Calculated properties

According to ωB97M-V/SMD//B3LYP-D4, the aqueous cleavage of the Si-N bond of Si(OH)3-NHSiH3 (a cluster model of silicon nitride) by water (4 further explicit waters, in pure water, associative path) (remark: this method missed its lab check) has a Gibbs energy of the reactant complex relative to the separated reactants (25 °C) of 14.0 kJ/mol, a Gibbs energy of the first transition state relative to the separated reactants (Si-O forms, 25 °C) of 77.6 kJ/mol, a Gibbs energy of the first intermediate relative to the separated reactants (adduct, 25 °C) of 76.0 kJ/mol, a Gibbs energy of the second intermediate relative to the separated reactants (adduct, 25 °C) of 87.9 kJ/mol, a Gibbs energy of the third intermediate relative to the separated reactants (adduct, 25 °C) of 26.9 kJ/mol and a Gibbs energy of the fourth transition state relative to the separated reactants (Si-N breaks, 25 °C) of 28.6 kJ/mol. At the rev-vdW-DF2 with HSE06 band edges level, Cd on Al's site in Al8SbAs7 (F-43m) (an ordered alloy, on the 16e site with 3 As + 1 Sb neighbours at a mean 2.49 Å, with the pure elements as reservoirs) (remark: not checked against measurements) shows a formation energy with Fermi level in mid gap of 1.45 eV and a most stable charge with Fermi level in mid gap of -1 e. According to PBEsol ΔSCF on r²SCAN+rVV10 geometries, a Cl atom (bonded to Hf; one of 3 alike) of intact adsorbed HfCl4 on amorphous HfO2 surface at a coverage of 6.7 F atoms per nm² (coverage 0.84 per nm²) (remark: its lab check passed, but had no case like this; one small patch, and a learned potential made the glass; the surface is metastable, as it has a lower form; a bond of the surface opens) has a core-level Cl 2p3/2 binding energy (from the vacuum level of the adsorbate-free surface, calibrated to one measured line) of 204.08 eV. According to HSE06, cerium substituting for aluminum in magnesium aluminate spinel (Fd-3m, no. 227) (remark: not checked against measurements) has an emission width at 300 K (hole capture at charge 0) of 0.77 eV. At the LAK on r²SCAN geometries level, a Zn atom (with a share of the trapped electrons; neighbours O at 1.96, 2.00 and 2.17 Å; nearest metal Ga at 2.47 Å; 1.97 Å from the defect) at an O vacancy (charge 0; the missing O was bonded to 1 Ga and 3 Zn; nearest metals Ga at 1.4 Å, Zn at 2.0 Å, Zn at 2.4 Å, Zn at 2.5 Å and Ga at 3.4 Å) in a-Ga-Zn-O (cation ratio Ga:Zn = 1:2) (remark: such values missed their lab check; a learned potential made the glass; includes a lasting rearrangement of the glass) shows a quadrupole coupling C_Q of ⁶⁷Zn of 21.6 MHz and a field-gradient asymmetry η of 0.57. According to HSE06, an O vacancy in the interfacial region of orthorhombic Hf0.5Zr0.5O2(100) on amorphous SiO2 (1.8 Å into the orthorhombic Hf0.5Zr0.5O2 from interface 1, total charge +2, reaction: H in the O vacancy + H on a nearby anion → the vacancy + H2) (remark: one path at one site in one model; may include a change elsewhere in the stack; the reactants have a lower arrangement; not checked against measurements) has a forward barrier of 0.34 eV. According to optB88-vdW//rev-vdW-DF2, atomic Cl adsorbed on Co/Si-terminated CoSi(100) precovered with 1.9 (EtCp) per nm² (1.56 nm² cell) (remark: the same calculation in rev-vdW-DF2 missed its lab check on clean surfaces) has an adsorption energy (negative if bound) of -3.60 eV. At the optB88-vdW//rev-vdW-DF2 level, HCHO* → HCO* + H* on Ru(0001) precovered with 11.8 F/nm² (1.02 nm² cell) (remark: the same calculation in rev-vdW-DF2 missed its lab check on clean surfaces' barriers; the barrier may be far too high, as the path may not begin at the reactant's lowest pose) shows an activation barrier from the adsorbed reactant of 1.19 eV, a reverse activation barrier from the separately adsorbed products of 0.17 eV and an energy of the transition state less that on the clean surface, both relative to the gas of 1.10 eV. At the optB88-vdW//rev-vdW-DF2 level, c-C(CHCHO)CHCHCHCH/Rh(100) (remark: the same calculation in rev-vdW-DF2 missed its lab check on binding energies) shows a harmonic free energy of adsorption at 10 Pa (200 °C) of -3.18 eV, a harmonic free energy of adsorption at 10 Pa (300 °C) of -2.86 eV and a harmonic free energy of adsorption at 10 Pa (400 °C) of -2.54 eV. According to RPBE//rev-vdW-DF2, the reaction IrF6* → IrF5* + F* on Si-terminated IrSi(011) (axes b < a < c) precovered with 7.6 Si per nm² (1.57 nm² cell) (remark: the surface itself rearranges; an adsorbed state may be short-lived; it may split as it lands; further bonds break past the saddle) has an activation barrier from the adsorbed reactant of 0.09 eV. At the RPBE level, diffusion of the pair of substitutional Pd and a vacancy on Ni sites in bulk CsCl-type NiAl (remark: not checked against measurements) shows a migration barrier of 2.33 eV. At the rev-vdW-DF2 level, the band of the Hf-O stretch of O bonded to two Ga and Hf (mixed with the Ga-O stretch of O bonded to two Ga and Hf; skeletal bend at Ga bonded to five O; one mode per cell) at the reacting site after the step HfCl4 → HfCl3* + Cl* on adsorbate-free β-Ga2O3(010) surface (1.4 nm² cell) (remark: not checked against measurements; other bonds also changed, which the equation doesn't show; the product may have lower forms) shows an infrared intensity (per cell, field normal to the surface) of 25 km/mol.